{"formula": "RbK4CuSb2", "sg": "R-3m", "xc": "PBEsol", "lowest optical phonon at the zone centre (negative if imaginary) [cm⁻¹]": 38.29}
{"formula": "Mn2Co3Al", "sg": "Cmmm", "case": "+1% uniaxial strain along [001]", "xc": "PBEsol", "magnetic moment [μB/atom]": 1.34}
{"formula": "H4ZnO2F2", "sg": "C2/m", "xc": "PBE0-1/3", "calculated smallest direct gap [eV]": 8.613}
{"formula": "Al₄GaSb₅", "sg": "#82", "xc": "PBEsol+D3", "formation energy [eV/atom]": -0.11}
{"formula": "MnFe₅Ni", "sg": "#160", "xc": "MACE-MPA-0 (machine-learned potential)", "elastic constant C44 [GPa]": 42.70, "Poisson's ratio (Hill average)": 0.307, "longitudinal speed of sound in a polycrystal [km/s]": 4.712, "transverse speed of sound in a polycrystal [km/s]": 2.486, "elastic Debye temperature [K]": 368.1}
{"formula": "Fe₄CoPd₂Ni", "sg": "#139", "case": "+1.2% biaxial strain in the (001) plane", "xc": "PBEsol", "energy relative to the unstrained cell [meV/atom]": 2.615, "mean in-plane stress, positive in tension [GPa]": 2.815}
{"formula": "In₅Ga₃Te₄Se₄", "sg": "#156", "case": "-0.5% biaxial strain in the (0001) plane", "xc": "r2SCAN+D3(BJ)", "energy relative to the unstrained cell [meV/atom]": 0.430, "mean in-plane stress, positive in tension [GPa]": -0.403}
{"formula": "Mg₂SiO₄", "sg": "#164", "case": "-0.75% uniaxial strain along [1-100]", "xc": "rigid-ion Morse (force field)", "energy relative to the unstrained cell [meV/atom]": 0.203, "uniaxial stress, positive in tension [GPa]": -0.827}
{"formula": "Mg₂PbZnS₄", "sg": "#156", "case": "on the lattice of Mg2HgZnS4", "xc": "PBEsol", "remark": "doubtful", "hole mass (harmonic mean over directions) [m_e]": 1.207}
{"formula": "In2Ga3P4As", "sg": "Cm", "case": "+1% uniaxial strain along [100]", "xc": "r2SCAN", "energy relative to the unstrained cell [meV/atom]": 0.908, "uniaxial stress, positive in tension [GPa]": 1.329}
{"formula": "NbIr₂Co", "sg": "#40", "xc": "rMS-RPBEl", "density of states within about 0.2 eV of the Fermi level [states/eV per atom]": 0.549}
{"formula": "Cs₄Ca₂Cl₄IBr₃", "sg": "#38", "case": "+1% uniaxial strain along [010], other dimensions held", "xc": "PBEsol", "electron effective mass [m_e]": 0.36}